HSE06 predicts that Rh on Si's site in 3C-SiC (space group F-43m) (3C polytype, charge -1, spin 1, about Cs symmetry, nucleus: C with 4 Si at 1.87 to 1.89 Å, 4.78 Å from the atom with the most spin, mean of 4 alike) (remark: the ground state is unsure) has a principal ¹³C hyperfine coupling constant of smallest magnitude of 12.2 MHz, a principal ¹³C hyperfine coupling constant of intermediate magnitude of 12.3 MHz, a ¹³C hyperfine principal value Azz (largest in magnitude) of 14.9 MHz and a core-polarization correction to the ¹³C Fermi-contact hyperfine coupling of -0.57 MHz.